DFT results

Q: What does r2SCAN+rVV10 and r2SCAN give for Tl2HgSiSe4 in I-42m (remark: signs depend on the cell's orientation)?
A: The piezoelectric charge coefficient d14 is 47.2 pC/N and the piezoelectric charge coefficient d36 is 39.9 pC/N.

Q: What does r2SCAN+U give for CoF2 in P42/mnm (at 300 kelvin)?
A: The lattice thermal conductivity along the a axis is 8.6 W/mK, the κph ∥ b is 8.6 W/mK and the lattice thermal conductivity along the c axis is 14 W/mK.

Q: What does r2SCAN+SOC give for WMo2Te6 in P3m1 (remark: The undoped crystal's own electrons and holes change the coefficient by 10 μV/K or more up to 10¹⁸ per cm³ at 600 K and up to 10¹⁹ at 900 K, and the second set's often at heavier doping and lower temperature too. Those values hang on the gap, and on giving electrons and holes the same relaxation time. r2SCAN usually makes a gap too narrow. HSE06 gives these bands a gap of 0.87 eV)?
A: The a-axis Seebeck coefficient αa (undoped, T = 600 K) is 64 μV/K and the a-axis Seebeck coefficient αa (undoped, T = 900 K) is 12 μV/K.

Task: estimate the r2SCAN+rVV10 result for ZnIn2SeS3 in P1.
Answer: maximum phonon frequency 347 cm^-1, maximum longitudinal phonon frequency at the Gamma point 347 cm^-1, centroid of the phonon DOS 186 cm^-1, Debye temperature from the mean phonon frequency 358 K, largest gap in the vibrational density of states (VDOS) 38 cm^-1 and zero-point energy (ZPE) 34.7 meV atom⁻¹

Q: What does r²SCAN give for Sr6Co(CN2)2N3 in P21212 (at 300 kelvin)?
A: The upper cut-off frequency enclosing 50% of the integrated spectral thermal conductivity κ(ω) is 50 cm^-1 and the upper cut-off frequency enclosing 90% of the integrated spectral thermal conductivity κ(ω) is 161 cm^-1.

Q: What does r²SCAN give for Pr2ZrS5 in Pnma (at 600 kelvin)?
A: The lattice thermal conductivity (kL) is 1.5 W/mK, the isotope-pure lattice thermal conductivity (LTC) is 1.5 W/mK, the lattice thermal conductivity at a grain size of 100 nm is 1.2 W/mK, the phononic thermal diffusivity is 0.80 mm²/s, the constant-volume heat capacity is 1.85 MJ/(m³ K) and the heat-capacity-weighted anharmonic linewidth (% of frequency) is 3.8.

Q: What does r²SCAN give for LiInP2O7 in P21?
A: The highest LO frequency of the IR-active modes is 1247 cm^-1.

Task: estimate the r²SCAN result for Ru5Si3 in Pbam (at 300 kelvin).
Answer: third-order anharmonic force in classically sampled thermal configurations as a percent of the harmonic force 16, 4ph percentage of the scattering rate of heat-carrying modes 7 and wave-like tunneling share of κL in percent 12

Task: estimate the r²SCAN result for LaYS2F2 in P4mm (remark: signs depend on the cell's orientation).
Answer: clamped-ion electro-optic coefficient r33 -0.86 pm/V, clamped-ion electro-optic coefficient r51 -0.24 pm/V and clamped-ion electro-optic coefficient r13 -0.19 pm/V

Q: What does HSE06+SOC give for PtGeS in Pca21?
A: The intrinsic σ/τ at 900 K is 0.0022 ×10¹⁸ per Ω m s.

Task: estimate the r2SCAN+rVV10 result for SbAsP2 in Cm (at 300 kelvin).
Answer: median velocity of phonons carrying heat along the worst-conducting direction 1.4 km/s and median lifetime of heat-carrying phonons along the direction of lowest thermal conductivity 42 ps

Task: estimate the r2SCAN+SOC result for holes in olivine-type NaYGeO4.
Answer: Seebeck coefficient α for a doping density of 1e+18/cm³ at 300 K 700 μV/K, Seebeck coefficient α for a doping density of 1e+19/cm³ at 300 K 501 μV/K, Seebeck coefficient α for a doping density of 1e+20/cm³ at 300 K 303 μV/K and Seebeck coefficient α for a doping density of 1e+21/cm³ at 300 K 113 μV/K